Calculated properties

| Formula | Symmetry | Case | Functional | Remark | Result |
|---|---|---|---|---|---|
| Sr4PtPd | C2/m | on the lattice of Ba4PtPd | r2SCAN | - | lowest zone-centre optic mode frequency (negative when imaginary) 43.24 cm⁻¹ |
| In4Al2NP5 | Pm | - | PBEsol | - | lowest zone-centre optic mode frequency (negative when imaginary) 49.72 cm⁻¹ |
| ordered Ga0.75Al0.25P0.75Sb0.25 | No. 38 | - | PBEsol | without LO-TO splitting | top zone-centre optical mode 443 cm⁻¹ |
| ScPt2Ag | No. 139 | - | PET-MAD-S 1.6 (machine-learned potential) | - | heat of formation -0.87 eV atom⁻¹ |
| HfAuCuIn | No. 216 | - | LDA | without LO-TO splitting | top zone-centre optical mode 146 cm⁻¹ |
| MgRuSn | No. 47 | in the MgRuGa lattice | HISS | - | computed bandgap 0.00 eV |
| NbRuSi2 | No. 129 | - | r2SCAN | without LO-TO splitting | top zone-centre optical mode 382 cm⁻¹ |
| ordered In0.6Al0.2Ga0.2Sb | No. 8 | - | r2SCAN+D3(BJ)-ATM | - | me* 0.03 m0 |